{"compound": "La6GeAs3S2", "space_group": "P-1", "method": "SG4", "DOS near E_F (about ±0.4 eV) [states/eV per atom]": 0.304}
{"compound": "barium thioaluminate (BaAl2S4)", "space_group": "P4/nbm", "system": "(100) face, 11.5 Å thick film", "method": "DFT (r2SCAN)", "surface energy per unit area [J/m^2]": 0.28}
{"compound": "Ca3SeTe2", "space_group": "P-3m1", "method": "DFT (PBEsol)", "cell volume per atom [Å³/atom]": 29.1}
{"compound": "Ge2PtSe2Te2", "system": "isolated sheet", "method": "DFT (r2SCAN)", "unit-cell edge length a [Å]": 3.812, "unit-cell parameter b [Å]": 11.45, "distance between the outermost atomic planes [Å]": 6.262}
{"compound": "scandium oxyiodide (ScOI)", "system": "isolated sheet", "method": "hybrid DFT (HSE06)", "EA [eV]": 3.26}
{"compound": "Al3As2In5Sb6", "space_group": "Pm", "system": "Te at the Sb position (site 1 of 6), substituted fraction x = 1/12", "method": "SOGGA", "remark": "doubtful", "substitutional energy [eV]": -0.02}
{"compound": "S5TeTi3", "space_group": "P3m1", "system": "neutral O in an interstitial position, 36-site supercell, all Δμ = 0 relative to the elemental phases", "method": "DFT (PBEsol)", "remark": "doubtful: it includes the strain energy of another functional's geometry", "defect formation energy [eV]": -0.94}
{"compound": "chalcopyrite MgSiP2", "space_group": "I-42d", "system": "Rh substituting for Mg, 1 in 16", "method": "r²SCAN+D3(BJ)", "substitutional energy [eV]": 1.95}
{"compound": "1T-tantalum disulfide", "system": "Ga at the Ta position, substituted fraction x = 1/9", "method": "HSE06+D3(BJ)", "substitutional energy [eV]": 2.06}
{"compound": "CaCu3GeO12Si3", "space_group": "R-3", "method": "GAM", "magnetization M [μB/atom]": 0.15}
{"compound": "Fe4IrCoSi2", "space_group": "P-4m2", "system": "neutral Co-on-Ir antisite, 32-atom cell", "method": "DFT (PBEsol)", "DOS near E_F (about ±0.4 eV) [states/eV per atom]": 0.595, "spin polarization near the Fermi level [%]": -7.82, "net magnetic moment of the simulation cell (spin only) [Bohr magnetons]": 38.73, "largest local magnetic moment (spin contribution) [Bohr magnetons]": 2.697}
{"compound": "CuLa3", "space_group": "Pnma", "system": "K at the La position (15-fold site), substituted fraction x = 1/24", "method": "DFT (r2SCAN)", "unit-cell edge length a [Å]": 7.203, "unit-cell parameter b [Å]": 10.43, "c-axis lattice parameter [Å]": 6.754, "average nearest-neighbor distance at the 2-coordinate dopant site [Å]": 3.192, "volume change per atom [%]": 0.651}
{"compound": "GaN6Sc5", "space_group": "C2/m", "system": "(010) face, 9.4 Å thick film", "method": "DFT (LDA)", "EA [eV]": 3.07}
{"compound": "Mo3Ni4V8W", "space_group": "I4/mmm", "method": "hybrid DFT (HSE06)", "cell volume per atom [Å³/atom]": 13.0}
{"compound": "Ga2Mg5Rh4", "space_group": "P-1", "system": "(001) face, 7.5 Å thick film", "method": "DFT (r2SCAN)", "DOS near E_F (about ±0.2 eV) [states/eV per atom]": 0.415}
{"compound": "PtSe6Ta2", "space_group": "C2/m", "system": "isolated sheet, 2L", "method": "r²SCAN+D3(BJ)", "average nearest-neighbor distance [Å]": 2.524, "distance between the outermost atomic planes [Å]": 10.09, "mean interlayer distance [Å]": 6.230}